Computed values

- BN (F-43m), vacancy of B next to interstitial H, charge +1, spin 3/2, about C3v symmetry, nucleus: N with 1 H at 1.03 Å and 3 B at 1.56 Å, 2.78 Å from the atom with the most spin: r²SCAN on HSE06 geometries (remark: a state with opposed spins is lower; not HSE06's ground state) quadrupole coupling eQVzz/h of ¹⁴N 1.37 MHz, net spin on the atom (in its Voronoi cell) 0.055 electrons
- monoclinic ZrO2 (P21/c), La on Zr's site next to N on O's site, charge +1, spin 1/2, on the O site with 3 Zr at a mean 2.09 Å, about C1 symmetry, nucleus: N with 1 O at 1.38 Å, 2 Zr at 2.18 to 2.31 Å and 1 La at 2.94 Å, part of the defect and with the most spin: r²SCAN on HSE06 geometries quadrupole coupling eQVzz/h of ¹⁴N -6.66 MHz, net spin on the atom (in its Voronoi cell) 0.757 electrons
- β-Si₃N₄ (No. 176), hafnium–silicon complex (Hf_Si–Si_N), charge -2, spin 1/2, on the N site with 3 Si at a mean 1.74 Å, about C1 symmetry, nucleus: N with 3 Si at 1.70 to 1.83 Å, 2.73 Å from the atom with the most spin: r²SCAN on HSE06 geometries quadrupole coupling eQVzz/h of ¹⁴N -2.28 MHz, net spin on the atom (in its Voronoi cell) 0.027 electrons
- wurtzite AlN (P63mc), Be on Al's site next to a vacancy of Al, charge -1, spin 3/2, about Cs symmetry, nucleus: N with 1 Be at 1.76 Å and 2 Al at 1.87 Å, with the most spin: r²SCAN on HSE06 geometries (remark: a state with opposed spins is lower; the ground state is unsure) quadrupole coupling eQVzz/h of ¹⁴N 5.16 MHz, net spin on the atom (in its Voronoi cell) 0.774 electrons
- HfSiO4 (I41/amd), N on O's site next to Si on Hf's site, charge -2, spin 1/2, about C1 symmetry, nucleus: N with 2 Si at 1.65 to 1.68 Å and 1 Hf at 2.15 Å, part of the defect, 1.68 Å from the atom with the most spin: HSE06 (remark: the sign means little, as η is near 1) quadrupole coupling eQVzz/h of ¹⁴N -1.06 MHz, field-gradient asymmetry η 0.99
- wurtzite GaN (P63mc), Fe on Ga's site next to P on N's site, charge 0, spin 5/2, about C3v symmetry, nucleus: N with 3 Ga at 1.94 Å and 1 Fe at 1.95 Å, 1.95 Å from the atom with the most spin, mean of 3 alike: r²SCAN on HSE06 geometries quadrupole coupling eQVzz/h of ¹⁴N -1.15 MHz, net spin on the atom (in its Voronoi cell) 0.184 electrons
- monoclinic HfO₂, nitrogen–niobium complex (N_O–Nb_Hf), charge -1, spin 1/2, on the O site with 4 Hf at a mean 2.20 Å, about C1 symmetry, nucleus: N with 1 Nb at 2.12 Å and 3 Hf at 2.12 to 2.17 Å, part of the defect, 2.12 Å from the atom with the most spin: r²SCAN on HSE06 geometries quadrupole coupling eQVzz/h of ¹⁴N -0.84 MHz, net spin on the atom (in its Voronoi cell) 0.018 electrons
- zircon (ZrSiO₄), nitrogen–nitrogen complex (N_O–N_O), charge -1, spin 1/2, about C1 symmetry, nucleus: N with 1 Si at 1.71 Å and 2 Zr at 2.16 to 2.26 Å, part of the defect and with the most spin: r²SCAN on HSE06 geometries (remark: this charge is never the stable one) quadrupole coupling eQVzz/h of ¹⁴N 5.19 MHz, net spin on the atom (in its Voronoi cell) 0.741 electrons
- 4H-SiC, titanium–nitrogen complex (Ti_Si–Nᵢ), 4H polytype, charge +2, spin 1/2, on the quasi-cubic site of Si, about Cs symmetry, nucleus: N with 1 C at 1.26 Å, 1 Si at 1.83 Å and 1 Ti at 2.15 Å, part of the defect and with the most spin: r²SCAN on HSE06 geometries quadrupole coupling eQVzz/h of ¹⁴N 2.22 MHz, net spin on the atom (in its Voronoi cell) 0.495 electrons
- Si2N2O (Cmc21), B on Si's site next to N on O's site, charge -1, spin 1/2, about C1 symmetry, nucleus: N with 1 B at 1.60 Å and 2 Si at 1.70 to 1.71 Å, 2.43 Å from the atom with the most spin: r²SCAN on HSE06 geometries quadrupole coupling eQVzz/h of ¹⁴N -2.05 MHz, net spin on the atom (in its Voronoi cell) 0.067 electrons
- α-quartz SiO₂ (No. 154), nitrogen–lithium complex (N_O–Liᵢ), charge +1, spin 1/2, about C1 symmetry, nucleus: N with 2 Si at 1.72 to 1.73 Å and 1 Li at 2.00 Å, part of the defect and with the most spin: r²SCAN on HSE06 geometries quadrupole coupling eQVzz/h of ¹⁴N 5.65 MHz, net spin on the atom (in its Voronoi cell) 0.854 electrons